NbN (niobium nitride) (P-6m2), Zn impurity, chemical-potential range limited by precipitation of the pure elements or by vacancies forming spontaneously, without other compounds as competing phases; RPBE on r2SCAN geometries (remark: the same calculation in r2SCAN missed its lab check); equilibrium E<sub>a</sub> for Nb-vacancy-assisted diffusion from the ground-state site, Nb-rich 4.80 eV; Q (V_N mechanism, equilibrium, Nb-rich, from the most stable site) 6.02 eV; Q (V_Nb mechanism, equilibrium, N-rich, from the most stable site) 2.89 eV; equilibrium E<sub>a</sub> for N-vacancy-assisted diffusion from the ground-state site, N-rich 11.75 eV
an O vacancy with added N near the interface of Al2O3 on Al0.25Ga0.75N(0001), 0.8 Å into the amorphous Al2O3 from interface 1, the Ga face, (0001), of Al0.25Ga0.75N against Al2O3; HSE06 (remark: one site in one model; a nearby site is lower; a lower state of another sort isn't counted; a lower structure may be missing; a lower electronic state wasn't relaxed; not checked against measurements); N binding energy E<sub>b</sub> (free-atom reference, E<sub>F</sub> at the Al<sub>0.25</sub>Ga<sub>0.75</sub>N VBM, positive = bound) 2.55 eV
reaction Ti(CH3CH(CH3)O)* → Ti(CH3C(CH3)O)* + H* on Si/Ti-terminated Ti5Si3(0001); r2SCAN+rVV10//rev-vdW-DF2 (remark: the same calculation in rev-vdW-DF2 missed its lab check; run without spin, with rev-vdW-DF2's change with spin added; the program warned about an electronic state); activation barrier relative to the adsorbed reactant 0.41 eV
thermally driven atomic layer deposition of TiSi<sub>2</sub> on TiSi<sub>2</sub>(111) (C54 phase, Si termination) with the TiBr<sub>4</sub> half-cycle followed by the SiH<sub>3</sub>N(CH<sub>3</sub>)<sub>2</sub> half-cycle, doses: 10 Pa for 2 s then 100 Pa for 10 s, with 5 s purges; a mean-field microkinetic model on optB88-vdW//rev-vdW-DF2 (worse than guessing on published processes) (remark: this model missed its lab check; some by-products' volatility is assumed; saturation is unsure, as dense layers rebuild the surface; no growth of TiSi2, with solid SiC favoured; that may be false, as this functional puts deposition too far uphill; not yet steady); net Si atom uptake per ALD cycle at 300 °C 0.011 atoms/nm²; net Ti atom uptake per ALD cycle at 300 °C 0.0053 atoms/nm²
clean aluminum (111) surface, ordered monolayer of the carboxylic acid C12H24O2 (R-COOH → RCOO* + ½ H2, R = undecyl), 4.84 molecules/nm², 1 per cell; r2SCAN+rVV10 on rev-vdW-DF2 geometries (remark: this kind of calculation missed its lab check; such changes were mostly too negative; a thicker slab binds a little more weakly); work function change upon coating -1.86 eV
reaction AlH3(N(CH3)3)* → AlH2(N(CH3)3)* + H* on Al-terminated RuAl(100) precovered with 1.9 chd per nm², 1.61 nm² cell, chd: 1,3-cyclohexadiene; r2SCAN+rVV10//rev-vdW-DF2 (remark: the same calculation in rev-vdW-DF2 missed its lab check on clean surfaces' barriers); activation barrier relative to the adsorbed reactant 0.87 eV; TS energy vs. gas-phase reactant -1.65 eV
gaseous In(EtCp)Me, name: (ethylcyclopentadienyl)(methyl)indium; binary-encounter-Bethe (BEB) theory on Hartree-Fock orbitals with an ωB97M-V threshold (remark: this method missed its lab check); maximum total electron-impact ionization cross section 23.7 Å²
a single Pd adatom on Ge(100)-(2×1), with one H on each dimer atom; r2SCAN+rVV10 (remark: this method missed its lab check on barriers; the adatom is metastable, as it's lower once it enters or rearranges the surface; it may sink or react before it hops); lowest-barrier direction's hop activation energy 0.621 eV; second-lowest directional hopping barrier for surface diffusion 0.814 eV
HfSiO4 (I41/amd), Y on Hf's site next to interstitial H, charge -1, spin 1/2, about C1 symmetry, nucleus: Hf with 8 O at 2.09 to 2.33 Å, 4.07 Å from the atom with the most spin; DD-PBE0 on HSE06 geometries (remark: this charge is never the stable one; the isotropic part lacks core polarization); isotropic hyperfine coupling constant of ¹⁷⁷Hf 19.4 MHz; ¹⁷⁷Hf anisotropic hyperfine parameter b (A∥ = a + 2b) 1.53 MHz
surface step Ru(acac)3* → Ru(CH<sub>3</sub>C(O)CHC(CH<sub>2</sub>)O)(acac)2* + H* on a slab of Ru(10-15) carrying 5.9 preadsorbed Al atoms per nm², 1.69 nm² cell, acac: acetylacetonate; RPBE//rev-vdW-DF2; TS energy vs. gas-phase reactant 0.53 eV
amorphous In-Ga oxide (In:Ga = 2:1), Ga atom (bonded to 4 O; 3.59 Å from the defect) at an O vacancy (charge 0; the missing O was bonded to 2 In and 2 Ga; nearest metals Ga at 1.6 Å, Ga at 1.7 Å, In at 2.6 Å, In at 2.8 Å and Ga at 3.4 Å); r²SCAN (remark: such values missed their lab check; a learned potential made the glass; includes a lasting rearrangement of the glass); gallium-71 quadrupolar coupling C_Q 22.8 MHz; EFG tensor asymmetry 0.32
amorphous Ga-Zn-O with Ga:Zn = 1:5, Zn atom (bonded to 4 O; 3.26 Å from the defect) at interstitial H (charge +1; as a hydroxyl; nearest metals Zn at 2.5 Å, Zn at 2.5 Å, Ga at 2.7 Å, Zn at 2.9 Å and Zn at 3.3 Å); r²SCAN (remark: not checked against measurements; a learned potential made the glass; without the cell's charged background, about 0.2 eV higher per unit of positive charge; with the core hole its sign may differ); Zn 1s XPS binding energy shift (initial-state approximation) referenced to the mean of all Zn sites in the defect-free film -0.21 eV; initial-state contribution to the Zn 1s binding energy shift, referenced to the same atom with no defect present 0.02 eV
gaseous FeCl(CO)2, name: dicarbonylchloroiron; G0W0@ωB97X-D3(BJ)//ωB97X-D3(BJ) (remark: not checked against measurements; a ground state's spin is unsure); binding energy of occupied level 13 counted down from the HOMO, degenerate levels counted once 15.7 eV; binding energy of occupied level 14 counted down from the HOMO, degenerate levels counted once 16.0 eV; binding energy of occupied level 15 counted down from the HOMO, degenerate levels counted once 16.6 eV; binding energy of occupied level 16 counted down from the HOMO, degenerate levels counted once 16.7 eV; binding energy of occupied level 17 counted down from the HOMO, degenerate levels counted once 17.0 eV; binding energy of occupied level 18 counted down from the HOMO, degenerate levels counted once 20.0 eV
Ru(CO)2 adsorbed on Ru/Si-terminated CsCl-type RuSi(110) precovered with 8.2 SiCl per nm², cell cross-section 0.97 nm^2; optB88-vdW//rev-vdW-DF2 (remark: the same calculation in rev-vdW-DF2 missed its lab check on clean surfaces; the surface itself rearranges; the layer rearranges into a higher form than its reference, and a lower one may exist; the layer has a lower arrangement that the search missed; the search may have missed a lower arrangement of the layer; the layer is metastable); formation energy taking Ru(s), CH<sub>4</sub>(g), H<sub>2</sub>O(g) and H<sub>2</sub>(g) as the reference states 3.29 eV; change in adsorption energy relative to the clean surface (positive = weaker binding) 0.36 eV
SiHCl<sub>3</sub>(ad) → SiHCl<sub>2</sub>(ad) + Cl(ad) on NiSi(111) (Ni/Si-terminated) with dmap precoverage 1.9 nm⁻², 1.54 nm² cell, dmap: 1-dimethylamino-2-propoxide; rev-vdW-DF2 (remark: the layer has a lower arrangement that the search missed; the saddle is mainly another motion than the bond's breaking); r(Si···Cl) of the scissile bond in the transition structure 2.06 angstrom; magnitude of the imaginary frequency at the transition state in the rigid-slab approximation 91 cm^-1; net Bader charge of the adsorbate at the transition state -0.17 e; ZPE correction to E<sub>a</sub>,fwd -0.04 eV
hydroxylated α-quartz SiO<sub>2</sub>(0001) (9.7 geminal OH/nm²), surface Si atom (bonded to 3 O, and to S of the adsorbate; 1.0 Å below the adsorbate-free surface's top heavy atom) beside reacted atomic S (turned into HOS (with OH from the slab, on Si)), adsorbed at a surface density of 0.70 × 10¹⁴ per cm²; PBEsol ΔSCF on r2SCAN+rVV10 geometries (remark: its lab check passed, but had no case like this; other products may be lower); Si 2p3/2 core ionization energy (relative to the vacuum level of the surface with no adsorbate, calibrated using one experimental peak) 108.02 eV; ΔE<sub>B</sub>(Si 2p3/2) relative to the substrate line -0.41 eV
first transition state in the aqueous cleavage of the Si-Si bond of Si(OH)2-Si on an edge of a ten-atom cage cut from silicon and capped with H, as on a (100) face (a cluster model of silicon) by HF2⁻ with NH4⁺, 3 further explicit waters, etchant at 1 mol/L, its parts already together, associative path; at this point: Si-F forms; ωB97M-V/SMD//B3LYP-D4; Wiberg bond order between the central Si and the leaving Si 0.91; net atomic charge of the silicon centre from intrinsic atomic orbitals 1.11 e; partial charge on the leaving silicon from intrinsic atomic orbital analysis -0.01 e; Wiberg index for the partially formed Si-F bond 0.16
XeF2 adsorbed on fluorinated bixbyite In2O3(111), with 3.4 bridging F per nm², coverage 0.56 per nm², intact; rev-vdW-DF2//r2SCAN+rVV10 (remark: not checked against measurements; at best metastable, as a reacted form is lower in r2SCAN+rVV10); adsorption energy, negative when adsorption is favourable -0.69 eV
unsupported w-ZnO(0001) film (P6_3mc, 7 cation layers), 2×2 cell of 36 Å², terminated by 2 OH⁻ (positive face) and 2 H⁺ (negative face), with 1 Zn replaced by Mg in the surface cation layer at the positive face; LDA on r2SCAN+rVV10 geometries (remark: not checked against measurements; sensitive to the arrangement of H); E<sub>vac</sub> offset change vs. undoped film (P+ face minus P− face) -0.13 eV
the aqueous equilibrium [TaOF2(OH)2(H2O)]⁻ ⇌ [TaOF2(OH)3]²⁻ + H⁺; r2SCAN-D4/SMD//B3LYP-D4 with no outer waters and a literature proton hydration energy (remark: the same calculation in ωB97M-V/SMD missed its lab check; the method's mean absolute error on like measurements is 4.0 log units); ionisation constant pKa at 25 °C 11.6
otherwise clean InAs(110), reaction In(CH3)2* → InCH3* + CH3* (decomposition of an adsorbed fragment; the group's CH3 moves to a surface In atom that is three or more bonds from its site, and its In atom bonds to a surface In atom that is bonded to its site) at two bonded surface atoms (In-CH3 and As-In(CH3)2), 1.57 nm² cell; transition-state theory on rev-vdW-DF2//r2SCAN+rVV10 (remark: r2SCAN+rVV10 missed its lab check on barriers); log10(k/s⁻¹) at 400 °C 7.7; log10(k/s⁻¹) at 550 °C 8.5; log10(k/s⁻¹) at 700 °C 9.1
amorphous Ga-Zn-O with Ga:Zn = 5:1, Ga atom (bonded to 5 O; 3.95 Å from the defect) at interstitial H (charge +1; as a hydroxyl; nearest metals Ga at 2.4 Å, Ga at 2.4 Å, Ga at 2.6 Å, Zn at 2.7 Å and Zn at 3.1 Å); LAK on r2SCAN geometries (remark: such values missed their lab check; a learned potential made the glass); gallium-71 quadrupolar coupling C_Q 17.6 MHz
deposition of solid W from one W(C<sub>6</sub>H<sub>6</sub>)<sub>2</sub>(g) and 3 NH<sub>3</sub>(g), releasing 9/2 C<sub>2</sub>H<sub>4</sub>(g) and 3 HCN(g); rev-vdW-DF2 (remark: this method missed its lab check, putting depositions too far uphill); ΔE<sub>rxn</sub> (electronic) 5.01 eV; thermodynamic driving force as ΔG of reaction at 200 °C, each gas at 1 bar 1.42 eV; thermodynamic driving force as ΔG of reaction at 300 °C, each gas at 1 bar 0.76 eV; thermodynamic driving force as ΔG of reaction at 400 °C, each gas at 1 bar 0.11 eV
the reaction Mo(CH2CHCHCH2)3* → Mo(CH2CHCHCH2)2(CH2CHCCH2)* + H* on Mo(110) precovered with 9.1 NH per nm², 1.75 nm² cell; optB88-vdW//rev-vdW-DF2 (remark: the same calculation in rev-vdW-DF2 missed its lab check on clean surfaces' barriers; the layer has a lower arrangement that the search missed; it binds differently on the clean surface); ΔE<sub>TS</sub> relative to the clean surface (gas-phase reference for both) 4.44 eV